Calculations on Ba2NF (R3m) with DFT (r2SCAN) yield an occupation n_5p per Ba atom of 5.9, a mean energy of the filled barium 5p states measured from the valence band edge of -12.33 eV, an occupation n_2p per N atom of 4.7, a mean energy of the filled nitrogen 2p states measured from the valence band edge of -0.27 eV, an occupation n_2p per F atom of 5.8 and a mean energy of the filled fluorine 2p states measured from the valence band edge of -5.22 eV.

With DFT (r2SCAN), we obtain for CrRu6Ga5 (Cmmm) an occupation n_3d per Cr atom of 4.8, a mean energy of the filled chromium 3d states measured from the Fermi level of -1.89 eV, an occupation n_4d per Ru atom of 7.4, a mean energy of the filled ruthenium 4d states measured from the Fermi level of -2.16 eV, an occupation n_4s per Ga atom of 1.0 and a mean energy of the filled gallium 4s states measured from the Fermi level of -7.38 eV.

Calculations on VCrPt6 (P-6m2) with DFT (r2SCAN) yield an occupation n_3d per V atom of 3.7, a mean energy of the filled vanadium 3d states measured from the Fermi level of -2.35 eV, an occupation n_3d per Cr atom of 4.9, a mean energy of the filled chromium 3d states measured from the Fermi level of -2.12 eV, an occupation n_5d per Pt atom of 8.9 and a mean energy of the filled platinum 5d states measured from the Fermi level of -3.72 eV.

Calculations on euclase (BeAlSiO4(OH)) with DFT (r2SCAN) yield an occupation n_2p per O atom of 5.1 and a mean energy of the filled oxygen 2p states measured from the valence band edge of -2.97 eV.

Calculations on Tl2U2HfSe6 (C2/m) with r²SCAN+rVV10 yield an occupation n_6s per Tl atom of 1.9, a mean energy of the filled thallium 6s states measured from the valence band edge of -5.74 eV, an occupation n_6p per Tl atom of 0.9, an occupation n_6d per U atom of 2.1, an occupation n_5f per U atom of 3.1 and a mean energy of the filled uranium 5f states measured from the valence band edge of -0.60 eV.

With r²SCAN+rVV10, we obtain for C8H20ClCrNO3 (C2) an occupation n_2p per N atom of 3.0, a mean energy of the filled nitrogen 2p states measured from the valence band edge of -5.74 eV, an occupation n_1s per H atom of 0.7, a mean energy of the filled hydrogen 1s states measured from the valence band edge of -4.06 eV, an occupation n_3d per Cr atom of 4.0 and a mean energy of the filled chromium 3d states measured from the valence band edge of -3.07 eV.

Calculations on MgBeS2 (Cm) with DFT (r2SCAN) yield an occupation n_3p per S atom of 5.0 and a mean energy of the filled sulfur 3p states measured from the valence band edge of -2.03 eV.

Calculations on Ca6Mg3Ag (P2_1/m) with DFT (r2SCAN) yield an occupation n_4d per Ag atom of 9.9 and a mean energy of the filled silver 4d states measured from the Fermi level of -4.90 eV.

With DFT (r2SCAN), we obtain for Tb2Pd2Sn (P4/mbm) an occupation n_5d per Tb atom of 2.1, a mean energy of the filled terbium 5d states measured from the Fermi level of -2.63 eV, an occupation n_4d per Pd atom of 9.3, a mean energy of the filled palladium 4d states measured from the Fermi level of -3.51 eV, an occupation n_5s per Sn atom of 1.4 and a mean energy of the filled tin 5s states measured from the Fermi level of -7.57 eV.

Calculations on ZrTeS (C2/m) with r²SCAN+rVV10 yield an occupation n_4d per Zr atom of 2.7, an occupation n_5s per Te atom of 1.8, a mean energy of the filled tellurium 5s states measured from the Fermi level of -10.97 eV, an occupation n_5p per Te atom of 4.4, a mean energy of the filled tellurium 5p states measured from the Fermi level of -2.40 eV and an occupation n_3p per S atom of 4.6.

With DFT (r2SCAN), we obtain for CoRh6Zn (C2/m) an occupation n_3d per Co atom of 7.6, a mean energy of the filled cobalt 3d states measured from the Fermi level of -2.82 eV, an occupation n_4d per Rh atom of 8.3, a mean energy of the filled rhodium 4d states measured from the Fermi level of -2.90 eV, an occupation n_3d per Zn atom of 10 and a mean energy of the filled zinc 3d states measured from the Fermi level of -7.16 eV.

Calculations on Sc8FeBi2 (Immm) with DFT (r2SCAN) yield an occupation n_3d per Sc atom of 2.0, a mean energy of the filled scandium 3d states measured from the Fermi level of -1.42 eV, an occupation n_3d per Fe atom of 7.0, a mean energy of the filled iron 3d states measured from the Fermi level of -1.81 eV, an occupation n_6s per Bi atom of 1.7 and a mean energy of the filled bismuth 6s states measured from the Fermi level of -11.87 eV.

With r²SCAN+rVV10, we obtain for RbSrNbS4 (P2_1/m) an occupation n_4p per Rb atom of 6.0, a mean energy of the filled rubidium 4p states measured from the valence band edge of -9.72 eV, an occupation n_4d per Nb atom of 3.9, an occupation n_3p per S atom of 4.8 and a mean energy of the filled sulfur 3p states measured from the valence band edge of -1.55 eV.

With DFT (r2SCAN), we obtain for NbRhAl (P6_3/mmc) an occupation n_4d per Nb atom of 4.2, a mean energy of the filled niobium 4d states measured from the Fermi level of -2.67 eV, an occupation n_4d per Rh atom of 8.4, a mean energy of the filled rhodium 4d states measured from the Fermi level of -3.12 eV, an occupation n_3p per Al atom of 2.1 and a mean energy of the filled aluminum 3p states measured from the Fermi level of -3.49 eV.

Calculations on ZrCo2Zn20 (Fd-3m) with DFT (r2SCAN) yield an occupation n_4d per Zr atom of 4.1, a mean energy of the filled zirconium 4d states measured from the Fermi level of -1.93 eV, an occupation n_3d per Co atom of 8.3, a mean energy of the filled cobalt 3d states measured from the Fermi level of -1.65 eV, an occupation n_3d per Zn atom of 10 and a mean energy of the filled zinc 3d states measured from the Fermi level of -7.69 eV.

Calculations on Mg2Ag3Zn4 (C2/m) with DFT (r2SCAN) yield an occupation n_4d per Ag atom of 9.9, a mean energy of the filled silver 4d states measured from the Fermi level of -5.63 eV, an occupation n_3d per Zn atom of 10 and a mean energy of the filled zinc 3d states measured from the Fermi level of -7.87 eV.

Calculations on PdZn8 (I4/mmm) with DFT (r2SCAN) yield an occupation n_4d per Pd atom of 9.6, a mean energy of the filled palladium 4d states measured from the Fermi level of -3.77 eV, an occupation n_3d per Zn atom of 10 and a mean energy of the filled zinc 3d states measured from the Fermi level of -8.10 eV.

With DFT (r2SCAN), we obtain for La7Mg (Fm-3m) an occupation n_5d per La atom of 2.4, a mean energy of the filled lanthanum 5d states measured from the Fermi level of -0.89 eV, an occupation n_4f per La atom of 0.1 and a mean energy of the filled lanthanum 4f states measured from the Fermi level of -0.56 eV.

Calculations on Sc2MnRu5Si2 (P4/mbm) with DFT (r2SCAN) yield an occupation n_3d per Sc atom of 1.7, a mean energy of the filled scandium 3d states measured from the Fermi level of -2.10 eV, an occupation n_3d per Mn atom of 5.5, a mean energy of the filled manganese 3d states measured from the Fermi level of -2.61 eV, an occupation n_4d per Ru atom of 7.5 and a mean energy of the filled ruthenium 4d states measured from the Fermi level of -2.39 eV.

Calculations on Cu2Sb-type MnAlGe with DFT (r2SCAN) yield an occupation n_3d per Mn atom of 5.9, a mean energy of the filled manganese 3d states measured from the Fermi level of -2.45 eV, an occupation n_3p per Al atom of 2.0, a mean energy of the filled aluminum 3p states measured from the Fermi level of -4.91 eV, an occupation n_4s per Ge atom of 1.3 and a mean energy of the filled germanium 4s states measured from the Fermi level of -9.46 eV.

Calculations on Tl2CuSnBr5 (Cmc21) with r²SCAN+rVV10 yield an occupation n_6s per Tl atom of 2.0, a mean energy of the filled thallium 6s states measured from the valence band edge of -4.65 eV, an occupation n_6p per Tl atom of 0.9, an occupation n_3d per Cu atom of 9.9, a mean energy of the filled copper 3d states measured from the valence band edge of -0.74 eV and an occupation n_5s per Sn atom of 1.9.

With DFT (r2SCAN), we obtain for LiEu2Fe2N3 (C2/c) an occupation n_2p per N atom of 4.2 and a mean energy of the filled nitrogen 2p states measured from the Fermi level of -4.29 eV.

Calculations on RhPdZn2 (P4/mmm) with DFT (r2SCAN) yield an occupation n_4d per Rh atom of 8.8, a mean energy of the filled rhodium 4d states measured from the Fermi level of -2.01 eV, an occupation n_4d per Pd atom of 9.6, a mean energy of the filled palladium 4d states measured from the Fermi level of -3.04 eV, an occupation n_3d per Zn atom of 10 and a mean energy of the filled zinc 3d states measured from the Fermi level of -7.01 eV.

With DFT (r2SCAN), we obtain for Rb3LuSb2O6 (P-3m1) an occupation n_4p per Rb atom of 5.9, a mean energy of the filled rubidium 4p states measured from the valence band edge of -9.80 eV, an occupation n_5d per Lu atom of 1.3, a mean energy of the filled lutetium 5d states measured from the valence band edge of -2.85 eV, an occupation n_4f per Lu atom of 14 and a mean energy of the filled lutetium 4f states measured from the valence band edge of -2.28 eV.

With DFT (r2SCAN), we obtain for La2Te4O11 (C2/c) an occupation n_5d per La atom of 1.1, a mean energy of the filled lanthanum 5d states measured from the valence band edge of -3.05 eV, an occupation n_4f per La atom of 0.2, a mean energy of the filled lanthanum 4f states measured from the valence band edge of -2.02 eV, an occupation n_5s per Te atom of 1.3 and a mean energy of the filled tellurium 5s states measured from the valence band edge of -8.00 eV.

With DFT (r2SCAN), we obtain for U2N2S (P-3m1) an occupation n_3p per S atom of 4.4 and a mean energy of the filled sulfur 3p states measured from the Fermi level of -3.95 eV.

Calculations on Co2Nb9S6 (P-62m) with DFT (r2SCAN) yield an occupation n_3d per Co atom of 7.7, a mean energy of the filled cobalt 3d states measured from the Fermi level of -2.53 eV, an occupation n_4d per Nb atom of 4.2, a mean energy of the filled niobium 4d states measured from the Fermi level of -2.67 eV, an occupation n_3p per S atom of 4.4 and a mean energy of the filled sulfur 3p states measured from the Fermi level of -4.75 eV.

With DFT (r2SCAN), we obtain for La2MnVS6 (P21/c) an occupation n_5d per La atom of 1.8, an occupation n_4f per La atom of 0.2, a mean energy of the filled lanthanum 4f states measured from the Fermi level of -2.00 eV, an occupation n_3d per Mn atom of 5.2, a mean energy of the filled manganese 3d states measured from the Fermi level of -3.45 eV and an occupation n_3d per V atom of 3.6.

With DFT (r2SCAN), we obtain for CeRhZn (Pnma) an occupation n_5d per Ce atom of 2.6, a mean energy of the filled cerium 5d states measured from the Fermi level of -2.48 eV, an occupation n_4f per Ce atom of 1.1, a mean energy of the filled cerium 4f states measured from the Fermi level of -0.81 eV, an occupation n_4d per Rh atom of 8.4 and a mean energy of the filled rhodium 4d states measured from the Fermi level of -2.64 eV.

Calculations on Ra2PtCmO6 (Fm-3m) with DFT (r2SCAN) yield an occupation n_5d per Pt atom of 7.4, a mean energy of the filled platinum 5d states measured from the Fermi level of -4.18 eV, a Cm 6d orbital occupancy per atom of 1.5, a centroid of the occupied Cm 6d PDOS (EF = 0) of -3.60 eV, a Cm 5f orbital occupancy per atom of 7.0 and a centroid of the occupied Cm 5f PDOS (EF = 0) of -1.51 eV.

With DFT (r2SCAN), we obtain for FeRhAu (Cmcm) an occupation n_3d per Fe atom of 6.5, a mean energy of the filled iron 3d states measured from the Fermi level of -3.62 eV, an occupation n_4d per Rh atom of 8.5, a mean energy of the filled rhodium 4d states measured from the Fermi level of -2.43 eV, an occupation n_5d per Au atom of 9.7 and a mean energy of the filled gold 5d states measured from the Fermi level of -4.91 eV.

With r²SCAN+rVV10, we obtain for Tl3GdBr6 (P2_1/c) an occupation n_6s per Tl atom of 2.0, a mean energy of the filled thallium 6s states measured from the valence band edge of -3.35 eV, an occupation n_6p per Tl atom of 0.8, an occupation n_5d per Gd atom of 1.7, an occupation n_4f per Gd atom of 7.1 and a mean energy of the filled gadolinium 4f states measured from the valence band edge of -4.13 eV.